Computed values

- Pt8Sn (space group I4/mmm): r2SCAN states at Fermi level with spin-orbit coupling 0.91 per eV per atom
- intermetallic Ca2Au7Zn12 (space group P-6, no. 174): r2SCAN states at Fermi level with spin-orbit coupling 0.34 per eV per atom
- intermetallic HfTi3Zn4 (space group P4/mmm, no. 123): r2SCAN states at Fermi level with spin-orbit coupling 0.22 per eV per atom, cohesive energy with spin-orbit coupling 3.46 eV/atom
- GeSbSc4Te2 (space group P2/m, no. 10): r2SCAN states at Fermi level with spin-orbit coupling 0.32 per eV per atom